Computed values

Nb2Mo2O11 [C2] / r2SCAN / density: 3.90 g/cm³ / energy above competing phases: 8 meV/atom / cohesive energy: 6.14 eV/atom
hexagonal ZrNiZn [P$\bar{6}$2m] / PBE / density: 7.57 g/cm³ / energy above competing phases: -52 meV/atom / cohesive energy: 4.46 eV/atom / states at Fermi level: 0.71 per eV per atom